Zr$_5$Ir$_3$ (P6$_3$/mcm, No. 193)
functional: r²SCAN
magnetization M: 0.00 μ_B/atom

FeV$_3$O$_9$ (C2/c, No. 15)
functional: r2SCAN+U
magnetization M: 0.00 μ_B/atom

CaPt$_2$B$_2$ (Fddd, No. 70)
functional: PBE
formation energy per atom: -0.53 eV per atom

BaSrPb (F-43m)
functional: r²SCAN
ρ$_{calc}$: 5.04 g/cm3
energy above the convex hull of competing phases: 71 meV per atom
cohesive energy: 2.90 eV per atom

SrIr$_2$Ge$_2$ (I4/mmm, No. 139)
functional: r²SCAN
formation energy per atom: -0.72 eV per atom

NaMn2CrO6 (C2/c)
functional: PBE+U
formation energy per atom: -1.99 eV per atom

ScZrCoSi$_2$ (C2/m, No. 12)
functional: r²SCAN
calculated E$_g$: 0.00 eV

NbCoAs (Pnma)
functional: PBE
atomic volume: 14.1 Å^3/atom

LaO(O$_2$) (Cmcm, No. 63)
functional: r²SCAN
G: 36 GPa
E-modulus: 96 GPa

sodium octafluoroprotactinate(V) (I4/mmm, No. 139)
functional: HSE06
calculated E$_g$: 6.63 eV

(C$_3$H$_7$ON)(CH$_4$ON$_2$)$_3$ (P$\bar{1}$, No. 2)
functional: diffusion Monte Carlo on cohesion (with LDA's fixed nodes, against r2SCAN+rVV10)
ΔE$_{coh}$ (DMC − DFT): -0.02 eV per atom

V$_5$Te$_4$ (C2/m, No. 12)
functional: r²SCAN
site magnetic moment (max.): 2.30 Bohr magnetons
magnetization: 0.17 T
Fermi-level spin polarization magnitude: 44 %

Pd(BF$_4$)F$_3$ (P2/c, No. 13)
functional: r²SCAN
energy cost of F$_2$ loss: 1.92 eV per molecule
relative mass loss Δm/m$_0$ for the first F$_2$ release step: 7.6 %

ThSeBr$_2$ (C2/m, No. 12)
functional: rev-vdW-DF2
calculated E$_g$: 1.66 eV

YTiCl7 (R3)
functional: HSE06
calculated direct band gap: 2.73 eV

CoTiF$_8$ (Imm2, No. 44)
functional: r2SCAN+U
atomic volume: 11.9 Å^3/atom

Li$_3$RhO$_3$ (P$\bar{1}$, No. 2)
functional: HSE06
calculated direct band gap: 3.57 eV

MnCr$_2$O$_2$F$_4$ (P4$_2$/mnm, No. 136)
functional: a study of an altermagnet's splitting in HSE06 (with r2SCAN+U's k-mesh correction)
remark: from a coarse k-mesh
average altermagnetic spin splitting (HSE06): 0.153 eV

ReW2CsSe3 (P21/m)
functional: PBE
atomic volume: 27.0 Å^3/atom

TlCuF3 (I4/mcm)
functional: r2SCAN+rVV10
magnetization M: 0.00 μ_B/atom

UO$_2$Cl (Cmcm, No. 63)
functional: r2SCAN+rVV10
formation energy per atom: -3.10 eV per atom
experiment: UO2Cl (phase not stated): formation enthalpy = -1169.4 kJ/mol, or -3.03 eV/atom (298 K)

BaLu2O4 (Fd-3m)
functional: r2SCAN+rVV10
atomic volume: 16.6 Å^3/atom

Hf2VN3 (P-3m1)
functional: r²SCAN
G: 175 GPa
E-modulus: 424 GPa

Sn2P2O7 (I41md)
functional: r²SCAN
formation energy per atom: -2.00 eV per atom